Simulation summary

scission of surface-bound COOH into surface-bound CO and OH on Ru(0001) by rev-vdW-DF2 (remark: not checked against measurements) -> reaction energy relative to isolated adsorbed species, without coadsorbate interactions -0.81 eV
the reaction Ta(NH3)* → Ta* + NH3* on N-terminated ε-TaN(10-11) by rev-vdW-DF2 (remark: this method puts whole depositions too far uphill) -> reaction energy relative to isolated adsorbed species, without coadsorbate interactions -0.02 eV
otherwise H-covered 4H-SiC(0001), reaction SiH4(g) → SiH3* + H* (dissociative adsorption) at two neighbouring top atoms (bare Si and bare Si), 0.98 nm² cell by ωB97M-V//r²SCAN+rVV10 (remark: not checked against measurements; its electronic state is in doubt) -> ΔE_rxn from the separated reactants to the product -3.46 eV
(111) face of silicon capped with hydrogen atoms, reaction H* + H* → H2(g) (recombinative desorption) at two neighbouring top atoms (Si-H and Ge-H), 1.15 nm² surface cell by HSE06-D3(BJ)//r²SCAN+rVV10 (remark: not checked against measurements) -> ΔE_rxn (separated products) 2.07 eV, reaction energy, final state = products on the surface before desorption 2.01 eV, E_des (product) 0.07 eV